Calculated properties

Q: What does HSE06 give for ZnCdGeSe₄ (I4̄, No. 82) (remark: doubtful: it includes the strain energy of another functional's geometry)?
A: The energy of mixing from Cd2GeSe4 and Zn2GeSe4 in the I-42m structure is 1.414 meV/atom.